Calculated properties

binary-encounter-Bethe (BEB) theory on G0W0 levels//ωB97X-D3(BJ) gives gaseous InMe(nBu) (name: butyl(methyl)indium) (remark: this method missed its lab check) a peak electron-impact total ionization cross section (TICS) of 20.4 Å².
HSE gives germanium-site rhodium in argutite (GeO2) (charge +1, spin 1, about D2h symmetry, nucleus: Rh with 6 O at 1.91 to 1.92 Å, part of the defect and with the most spin) a spin density integrated over the atom's Voronoi cell of 1.088 electrons, an integrated s spin density inside the atomic PAW sphere of 0.003 electrons, a Nd↑ − Nd↓ in the atom's PAW sphere of 1.088 electrons and a f-orbital spin population in the atom's PAW sphere of -0.002 electrons.
r²SCAN gives interstitial He at the Lomer edge dislocation in C [Fd-3m, #227] (Burgers vector 1/2⟨110⟩, line along ⟨110⟩, glide plane (001), core structure: 5/7 ring, one defect per 10.1 Å of line) (remark: the crystal between the cell's cores is strongly sheared) a nearest-neighbour distance of He in the bulk, charge state 0 of 1.60 Å, a Löwdin partial charge of He in the bulk for the 0 charge state of 0.12 e and a ΔV_rel (bulk, q = 0) of 4.3 Å^3.
DD-r2SCAN gives Te on O's site in alpha-Al2O3 [R-3c] (net spin 0 μB at charge +2 and 1 μB at charge +1) (remark: such barriers missed their lab check, and real ones can be far lower) a nonradiative electron capture barrier in the Marcus approximation, charge state +2 before capture of 1.84 eV, an Eb,p (classical, CC diagram, q = +1 before capture) of 1.49 eV and a Marcus-theory energy barrier to hole capture, initial charge +1 of 0.87 eV.